First-principles data

amorphous HfO2 with 6.7 OH groups/nm², surface Hf atom (bonded to 6 O, and to Cl of the adsorbate; 3.3 Å below the adsorbate-free surface's top heavy atom) beside intact adsorbed GaCl3, coverage 0.84 per nm²
functional: r²SCAN+rVV10
remark: one small patch, and a learned potential made the glass; a bond of the surface opens
minimum Hf–O bond length: 1.97 Å
longest Hf-O bond distance: 2.36 Å
bond length between surface Hf and adsorbate Cl: 3.05 Å

reaction Cu(dmap)2(g) → Cu(s) + Hdmap(g) + CH3N(CH3)CH2C(CH3)O(g), Hdmap: 1-dimethylamino-2-propanol, dmap: 1-dimethylamino-2-propoxide
functional: r²SCAN+rVV10//rev-vdW-DF2
remark: this method missed its lab check, putting depositions too far uphill
ΔEel for the reaction: -0.34 eV
thermodynamic driving force as ΔG of reaction at 200 °C, each gas at 1 bar: -1.45 eV
thermodynamic driving force as ΔG of reaction at 300 °C, each gas at 1 bar: -1.67 eV
thermodynamic driving force as ΔG of reaction at 400 °C, each gas at 1 bar: -1.89 eV

In-Ga-Zn oxide (amorphous, 1:4:1 metal atomic ratio), Zn atom (bonded to 4 O; 3.74 Å from the defect) at an O vacancy (charge 0; the missing O was bonded to 1 Ga and 2 Zn; nearest metals Zn at 1.5 Å, Ga at 1.7 Å, Zn at 1.9 Å, Ga at 3.2 Å and In at 3.6 Å)
functional: DFT (r2SCAN)
remark: not checked against measurements; a learned potential made the glass; includes a lasting rearrangement of the glass; with the core hole its sign may differ
Zn 1s binding energy shift in the initial-state approximation, relative to the Zn mean in the pristine film: 0.10 eV
change in the atom's initial-state Zn 1s binding energy on introducing the defect: -0.06 eV

S vacancy near the interface of amorphous HfO2 on monolayer MoS2, 1.5 Å into the monolayer MoS2 from interface 2, total charge 0, reaction: the S vacancy + H2 → 2 H on its cations
functional: HISS
remark: one path at one site in one model; a lower spin state wasn't relaxed; not checked against measurements
forward activation energy: 0.46 eV
reverse barrier: 0.93 eV

I-doped ZnTe (F-43m, 2.8×10²⁰ cm⁻³, 1.56% of Te sites substituted), periodic array of neutral dopants, at the undoped r2SCAN+rVV10 lattice, no spin-orbit coupling
functional: TASK on r²SCAN geometries
remark: not checked against measurements; the sampled k-points may miss some valleys
Fermi level position above the CBM: 0.395 eV

In-Ga-Zn oxide (amorphous, 3:2:1 metal atomic ratio), Ga atom (bonded to 4 O; 3.53 Å from the defect) at an O vacancy (charge 0; the missing O was bonded to 2 In and 2 Ga; nearest metals Ga at 1.7 Å, Ga at 1.8 Å, In at 2.0 Å, In at 2.4 Å and In at 3.5 Å)
functional: LAK on r²SCAN geometries
remark: such values missed their lab check; a learned potential made the glass; includes a lasting rearrangement of the glass
⁷¹Ga quadrupolar coupling constant C_Q: 15.6 MHz

hexagonal VSi2 [P6222, #180], C40 structure, in shear on (0001) along [01-10], other stresses relaxed
functional: DFT (r2SCAN)
minimum eigenvalue of the acoustic tensor at 21% shear strain: 6.2 GPa

the aqueous cleavage of the Ti-O bond of Ti(OH)3-OTi(OH)3 (a cluster model of TiO2) by oxalic acid, 3 further explicit waters, etchant at 1 mol/L, a path on which the metal first binds the new group
functional: LC-ωPBE-D3(BJ)/SMD//B3LYP-D4
remark: this method missed its lab check; includes the metal's uptake of water; the metal may hold too few waters; forms with a further bridge, which can be much lower, were left out
Gibbs free energy of the reactant complex relative to the separated reactants at 25 °C: -13.2 kJ/mol
Gibbs free energy of the first transition state (Ti-O bond formation) relative to the separated reactants at 25 °C: 7.6 kJ/mol
ΔG for forming the first intermediate, with the bond unbroken and a new non-water ligand on the metal, from the separate reactants at 25 °C: -25.3 kJ/mol
ΔG of the second intermediate vs. separated reactants (bond intact, new ligand other than H2O on the metal, 25 °C): -72.0 kJ/mol
free energy at 25 °C of the third activated complex (cleavage of the Ti-O bond) with the separated reactants taken as zero: -22.0 kJ/mol
free energy of the product complex with respect to the isolated reactants at 25 °C: -54.3 kJ/mol

cubic Y2O3 [Ia-3, #206], Sc atom occupying an Y lattice site, on the Y site with 6 O neighbours at a mean 2.28 Å, net spin 0 μB at charge 0 and 1 μB at charge -1
functional: HISS
remark: the host also self-traps holes; such values missed their lab check
full width at half maximum of the emission band at 0 K for hole capture at charge -1: 0.58 eV

orthorhombic MgZnO2 [Pmc21, #26], B atom occupying a Zn lattice site, an ordered alloy
functional: DD-RSH-CAM + a hydrogenic model with r²SCAN's band mass
remark: the host's gap may be too wide; this method missed its lab check
charge-state transition level (+/0) referenced to the VBM: 5.65 eV
charge-state transition level (+/0) under the CBM: 0.08 eV

Ge–O bond cleavage by HF in the germanium silicate cluster model GeF3-OSi(OH)3 in aqueous solution, 3 further explicit waters, etchant at 1 mol/L, associative path
functional: LC-ωPBE-D3(BJ)/SMD//B3LYP-D4
remark: this method missed its lab check
free energy of the product complex with respect to the isolated reactants at 25 °C: -44.2 kJ/mol

symmetrically dimerized bare diamond(100)(2×1) surface, surface C atom (bonded to 3 C, and to C of the adsorbate; 0.1 Å above the adsorbate-free surface's top heavy atom; one of 3 alike) beside intact adsorbed acetylacetone (enol), coverage 0.99 per nm²
functional: HSE06 ΔSCF on r²SCAN+rVV10 geometries
remark: at best metastable, as a reacted form is lower
C 1s binding energy (referenced to the vacuum level of the adsorbate-free surface, calibrated to one measured line): 290.50 eV
carbon 1s core-electron binding energy shift (ΔCEBE) from the same level in the substrate: -0.50 eV